First-principles data

| Compound | Symmetry | System | Theory | Remark | Result |
|---|---|---|---|---|---|
| B2 IrAl | Pm-3m | under uniaxial strain of +1.5% in the [001] direction | MS2 | doubtful | mean Fermi velocity 4.122 10⁵ m/s |
| NaCl-type CdSe | - | sheared by +5.4% between the [110] and [001] axes | MS-B86bl | - | mean Fermi velocity 3.638 10⁵ m/s; energy relative to the unstrained cell 5.816 meV/atom; shear stress 1.483 GPa |
| L1₂-ordered Pt3Ag | - | under uniaxial strain of -0.5% in the [110] direction | LDA | - | mean Fermi velocity 4.190 10⁵ m/s |
| AuAg | P4/nmm | - | PBEsol | doubtful | mean Fermi velocity 10.29 10⁵ m/s |
| rhombohedral SrZrPI | R3m | - | PBEsol | - | mean Fermi velocity 1.967 10⁵ m/s |
| rhombohedral CaZn2Ga | R-3m | - | r2SCAN | doubtful | mean Fermi velocity 7.448 10⁵ m/s |
| cubic In2Ge | Fm-3m | - | vdW-DF-cx | - | mean Fermi velocity 8.620 10⁵ m/s |
| tetragonal Hf2Sn | I4/mmm | - | r2SCAN+SOC | - | mean Fermi velocity 3.305 10⁵ m/s |
| cubic InP | Pm-3m | - | HSE06 | - | mean Fermi velocity 10.05 10⁵ m/s |
| TaCo | Pm-3m | - | PBEsol | not the ground state | mean Fermi velocity 2.526 10⁵ m/s; spin polarisation near the Fermi level -8.27 %; largest spin moment on one atom 1.296 μB; magnetocrystalline anisotropy (positive for an easy axis) 0.000 meV/atom; magnetocrystalline anisotropy per volume (positive for an easy axis) 0.000 MJ/m³; orbital moment of the most magnetic element 0.104 μB |
| hexagonal FePdS2 | P-6m2 | at p = 8 GPa | PBEsol | doubtful | mean Fermi velocity 2.699 10⁵ m/s; spin polarisation near the Fermi level -17.32 %; largest spin moment on one atom 0.493 μB; magnetocrystalline anisotropy (positive for an easy axis) 0.011 meV/atom; magnetocrystalline anisotropy per volume (positive for an easy axis) 0.122 MJ/m³; orbital moment of the most magnetic element 0.023 μB |
| trigonal PdNi2 | P-3m1 | - | PBEsol | - | mean Fermi velocity 2.546 10⁵ m/s; spin polarisation near the Fermi level -77.05 %; orbital moment of the most magnetic element 0.064 μB |